DFT results

According to r²SCAN+rVV10, the trigonal Rb2PtC2(11-20)/rhombohedral Al2O3(01-12) interface has an interfacial work of separation of 0.838 J m⁻², a d_min (film–substrate) of 2.53 angstrom and a potential step due to the interface dipole of -1.96 eV.

At the r²SCAN+rVV10 level, the orthorhombic Cs2S3(110)/trigonal SnSe2(0001) interface shows an interfacial work of separation of 0.291 J m⁻², a d_min (film–substrate) of 3.47 angstrom and a potential step due to the interface dipole of -2.00 eV.

At the r²SCAN+rVV10 level, the cubic TiN(100)/monoclinic Ga2O3(100) interface (remark: this method failed a lab check: work of separation) shows an interfacial work of separation of 2.24 J m⁻².

According to r²SCAN+rVV10, the body-centered tetragonal In(101)/orthorhombic Nb2B3(010) interface, fit 4 has an interfacial work of separation of 3.07 J m⁻², a d_min (film–substrate) of 2.82 angstrom and a ΔΦ (In relative to Nb2B3) of -0.154 eV.

At the r²SCAN+rVV10 level, the bcc Na(110)/tetragonal MoO2(100) interface, fit 3 shows an interfacial work of separation of 1.47 J m⁻², a d_min (film–substrate) of 2.19 angstrom and a ΔΦ (Na relative to MoO2) of -3.12 eV.

According to r²SCAN+rVV10, the Heusler Co2FeGa(111)/orthorhombic PdSi(101) interface has an interfacial work of separation of 4.78 J m⁻², a d_min (film–substrate) of 2.26 angstrom and a ΔΦ (Co2FeGa relative to PdSi) of -0.573 eV.

According to r²SCAN+rVV10, Fm-3m PbS(100) on R3c Ag3AsS3(11-20) has an interfacial work of separation of 0.543 J m⁻², a d_min (film–substrate) of 2.48 angstrom and a potential step due to the interface dipole of -0.943 eV.

At the r²SCAN+rVV10 level, P-3m1 Ho2O2Se(0001) on P-6m2 GaSe(0001) shows an interfacial work of separation of 0.471 J m⁻², a d_min (film–substrate) of 3.23 angstrom and a potential step due to the interface dipole of 0.519 eV.

At the r²SCAN+rVV10 level, the rhombohedral Bi2GeTe4(0001)/orthorhombic GeS(100) interface shows an interfacial work of separation of 0.324 J m⁻², a d_min (film–substrate) of 3.72 angstrom and a potential step due to the interface dipole of 0.0206 eV.

At the r²SCAN+rVV10 level, the orthorhombic HfSi(210)/hexagonal Ta5N6(10-10) interface shows an interfacial work of separation of 3.95 J m⁻², a d_min (film–substrate) of 2.28 angstrom and a ΔΦ (HfSi relative to Ta5N6) of 0.177 eV.

At the r²SCAN+rVV10 level, the tetragonal TiGa3(001)/trigonal SiTe2(01-11) interface shows an interfacial work of separation of 2.11 J m⁻², a d_min (film–substrate) of 2.70 angstrom and a ΔΦ (TiGa3 relative to SiTe2) of -1.01 eV.

According to r²SCAN+rVV10, Fm-3m SrF2(110) on Fd-3m ZnCr2O4(110) has an interfacial work of separation of 1.04 J m⁻², a d_min (film–substrate) of 2.03 angstrom and a potential step due to the interface dipole of -2.17 eV.

At the r²SCAN+rVV10 level, the cubic KZnF3(100)/hexagonal MoSe2(0001) interface shows an interfacial work of separation of 0.452 J m⁻², a d_min (film–substrate) of 2.85 angstrom and a potential step due to the interface dipole of 0.458 eV.

At the r²SCAN+rVV10 level, Fm-3m Ca(111) on Fm-3m LaH2(111) shows an interfacial work of separation of 1.20 J m⁻², a d_min (film–substrate) of 2.32 angstrom and a ΔΦ (Ca relative to LaH2) of 0.471 eV.

According to r²SCAN+rVV10, the hexagonal PtSb(10-11)/rhombohedral Bi(0001) interface has an interfacial work of separation of 1.10 J m⁻², a d_min (film–substrate) of 2.79 angstrom and a ΔΦ (PtSb relative to Bi) of 0.884 eV.

According to r²SCAN+rVV10, the interface between Ir(111) and corundum-type Ga2O3(0001) (remark: this method failed a lab check: a work of adhesion's change between two substrates) has an interfacial work of separation of 1.31 J m⁻², an adhesion work (no more than twice the surface energy of the metal) of 1.31 J m⁻² and a θc of 123 °.

According to r²SCAN+rVV10, the cubic TiW(111) [bcc (111)]/fcc Cu(111) interface has an interfacial work of separation of 3.24 J m⁻², a d_min (film–substrate) of 2.33 angstrom and a ΔΦ (TiW relative to Cu) of -1.66 eV.

According to r²SCAN+rVV10, the C49 ZrSi2(010)/tetragonal MoO2(001) interface, fit 4 has an interfacial work of separation of 2.74 J m⁻², a d_min (film–substrate) of 1.99 angstrom and a ΔΦ (ZrSi2 relative to MoO2) of -0.237 eV.

According to r²SCAN+rVV10, I4/mcm RbN3(101) on I41/amd ZrSiO4(110) has an interfacial work of separation of 0.770 J m⁻², a d_min (film–substrate) of 2.34 angstrom and a potential step due to the interface dipole of -1.49 eV.

According to r²SCAN+rVV10, the rhombohedral MnTiO3(01-12)/orthorhombic Ge2ON2(100) interface, fit 2 has an interfacial work of separation of 2.66 J m⁻², a d_min (film–substrate) of 1.78 angstrom and a potential step due to the interface dipole of -3.55 eV.

At the r²SCAN+rVV10 level, the rutile RuO2(110)/bcc Ta(110) interface shows an interfacial work of separation of 4.95 J m⁻², a d_min (film–substrate) of 1.88 angstrom and a ΔΦ (RuO2 relative to Ta) of 0.526 eV.

At the r²SCAN+rVV10 level, the wurtz-stannite Cu2ZnSiS4(010)/anti-Ruddlesden-Popper Ca4P2O(110) interface shows an interfacial work of separation of 0.758 J m⁻², a d_min (film–substrate) of 2.16 angstrom and a potential step due to the interface dipole of 1.53 eV.

According to r²SCAN+rVV10, the interface between Sn(100) and Y2SiO5(001) (remark: this method failed a lab check: a work of adhesion's change between two substrates) has an interfacial work of separation of 0.650 J m⁻², an adhesion work (no more than twice the surface energy of the metal) of 0.647 J m⁻² and a θc of 84.8 °.

At the r²SCAN+rVV10 level, the rhombohedral Bi3Se4(0001)/cubic LuMg(110) interface shows an interfacial work of separation of 2.85 J m⁻², a d_min (film–substrate) of 2.49 angstrom and a ΔΦ (Bi3Se4 relative to LuMg) of 0.601 eV.

At the r²SCAN+rVV10 level, the fcc Ag(111)/rhombohedral RhF3(0001) interface, fit 2 (remark: this method failed a lab check: work of separation) shows an interfacial work of separation of 1.48 J m⁻².

According to r²SCAN+rVV10, the hexagonal ZrB2(11-20)/tetragonal BaCu2O2(001) interface, fit 2 (remark: this method failed a lab check: work of separation) has an interfacial work of separation of 2.91 J m⁻².

According to r²SCAN+rVV10, the rock-salt LaBi(100)/fcc Au(111) interface, fit 2 has an interfacial work of separation of 1.59 J m⁻², a d_min (film–substrate) of 2.82 angstrom and a ΔΦ (LaBi relative to Au) of -1.44 eV.

At the r²SCAN+rVV10 level, the cubic Ge(110)/monoclinic SrNb2O6(010) interface shows an interfacial work of separation of 0.869 J m⁻², a d_min (film–substrate) of 1.92 angstrom and a potential step due to the interface dipole of 1.13 eV.

According to r²SCAN+rVV10, the tetragonal Sn(101)/rhombohedral RbLuO2(0001) interface (remark: this method failed a lab check: work of separation) has an interfacial work of separation of 0.364 J m⁻².

According to r²SCAN+rVV10, P63mc AlN(11-20) on Pmc21 AlInN2(010) [wurtzite (10-10)] has an interfacial work of separation of 1.86 J m⁻², a d_min (film–substrate) of 1.62 angstrom and a potential step due to the interface dipole of -0.158 eV.

At the r²SCAN+rVV10 level, the orthorhombic Si2N2O(110)/ferroelectric orthorhombic ZrO2(110) interface, fit 3 shows an interfacial work of separation of 2.49 J m⁻², a d_min (film–substrate) of 1.62 angstrom and a potential step due to the interface dipole of 1.70 eV.

According to r²SCAN+rVV10, P42/mcm AgTaF6(001) on P42/mnm SnO2(100) has an interfacial work of separation of 0.494 J m⁻², a d_min (film–substrate) of 2.32 angstrom and a potential step due to the interface dipole of -0.0477 eV.